First-principles data

monoclinic Fe7ScZr in Cm by r²SCAN → N(E) within ~0.2 eV of EF 0.558 states/eV per atom, DOS spin polarization near EF -31.46 %, maximum site-projected spin moment 2.710 μ_B
orthorhombic Ni2PtCoSi5 in Imm2, (001)-plane biaxial strain: +3% by TM → N(E) within ~0.2 eV of EF 0.406 states/eV per atom
rhombohedral BiInRb2Cl6 in R3 by GGA-PBEsol → calculated bandgap 1.8 eV
trigonal ZnHg5STe5 in P3m1 by Stillinger-Weber (force field) (remark: without LO-TO splitting) → maximum zone-center phonon frequency (no LO-TO splitting) 316 1/cm
orthorhombic CoMoGe in Pnma by r²SCAN → ΔEf -0.1 eV atom⁻¹
Ba6MgAu in I4/mmm by GGA-PBEsol → N(E) within ~0.2 eV of EF 1.226 states/eV per atom, shear modulus (VRH average) 8.69 GPa, VRH Young's modulus 21.50 GPa, single-crystal elastic constant C11 24.28 GPa, single-crystal elastic constant C12 11.24 GPa, single-crystal elastic constant C13 7.70 GPa
ZnGaAsS in R3m, +0.8% biaxial strain in the (0001) plane by HSE → volume 22 Å3/atom
tetragonal BiRuCeO in P4/nmm by GGA-PBEsol → N(E) within ~0.2 eV of EF 2.089 states/eV per atom, DOS spin polarization near EF 74.17 %, shear modulus (VRH average) 36.02 GPa, VRH Young's modulus 95.32 GPa, single-crystal elastic constant C11 156.0 GPa, single-crystal elastic constant C12 89.04 GPa
orthorhombic Cu2O (cuprous oxide) in Imma by r²SCAN → spectral reflectance at 589 nm 29.09 %, 589 nm refractive index 3.186, 589 nm extinction coefficient 0.671, 193 nm refractive index 1.381, 193 nm extinction coefficient 1.068 [experimental value: Cu2O (cuprite, Pn-3m): refractive index 2.85 (at 671 nm)]
Nb2Os in P-3m1, on the lattice of V2Os by r²SCAN → mean nearest-neighbor separation 2.551 Å, mean Nb-site bond distance (CN = 14) 2.768 Å
CaInI3 in P21/m by rVV10 → hole eff. mass (directional harmonic avg.) 0.617 m_e, shear modulus (VRH average) 6.27 GPa, VRH Young's modulus 16.73 GPa, E − E(R3m) -78.34 meV atom⁻¹, νH 0.334
rhombohedral Ag3K3SbAs in R3m by HSE → strong-absorption edge at α = 10 × 10⁴ cm⁻¹ 2.268 eV, spectral reflectance at 589 nm 30.39 %, 589 nm refractive index 3.425, 589 nm extinction coefficient 0.317, 193 nm refractive index 0.928, 193 nm extinction coefficient 1.207